DFT results

At the RPBE ΔSCF on r2SCAN+rVV10 geometries level, a surface Ir atom (bonded to 9 Ir, and to C of the adsorbate; 1.1 Å below the adsorbate-free surface's top heavy atom) beside intact adsorbed CF on 0.25 ML O(fcc)/Ir(111)-(2×2) (coverage = 0.98/nm2) (remark: its lab check passed, but had no case like this; at best metastable, as a reacted form is lower; a bond of the surface opens) shows an Ir 4f7/2 core-electron binding energy (CEBE) from E_F on a scale anchored to one measured line of 60.60 eV and an Ir 4f7/2 binding energy shift relative to the substrate peak of -0.20 eV.